First-principles data

orthorhombic palladium diselenide (Pbca, orthorhombic); r2SCAN+rVV10; mass per unit volume 6.69 g/cm³; ΔE vs. competing phases 9 meV/atom; cohesive energy (E_coh) 3.60 eV/atom; total DOS at the Fermi energy 0.04 per eV per atom [measured: density 6.77 g/cm³ (distorted pyrite-type orthorhombic)]
La5AlSi2O13 (Pm, monoclinic); r2SCAN meta-GGA; ΔHf -3.60 eV/atom
intermetallic Tm3Ru2Ga9 (Immm, orthorhombic); r2SCAN meta-GGA (remark: 4f levels left out); calculated Eg 0.00 eV
ZrAsTe (Immm); r2SCAN+rVV10; G 47 GPa; Young's modulus 116 GPa
Cu16GaAl15Se16S16 (C2, monoclinic); r2SCANh; calculated energy gap including spin-orbit interaction 2.49 eV; mass per unit volume 4.25 g/cm³; ΔE vs. competing phases 12 meV/atom
TmFe2B2 (thulium iron boride) (I4/mmm, tetragonal); r2SCAN meta-GGA; bulk modulus B0 186 GPa
LiU3O8 (lithium uranium oxide) (Amm2, orthorhombic); r2SCAN meta-GGA; G 58 GPa; Young's modulus 156 GPa
Ta4W2Mo3 (I4/mmm); r2SCAN meta-GGA; net magnetic moment μ 0.00 μ_B/atom
Cs16Ag7Nd8CuBr48 (Fm-3m); HSEsol (remark: 4f moments left out); net magnetic moment μ 0.00 μ_B/atom
(102)-oriented intermetallic CaLaCu4 surface (Immm, orthorhombic); r2SCAN meta-GGA; surface energy γ 1.00 J/m^2
VW7Se16 (vanadium tungsten selenide) (P-6m2, hexagonal); r2SCAN+rVV10; G 36 GPa; Young's modulus 88 GPa
(100)-oriented GeNbTe6 surface (C2/m, monoclinic); r2SCAN+D4; surface energy γ 0.15 J/m^2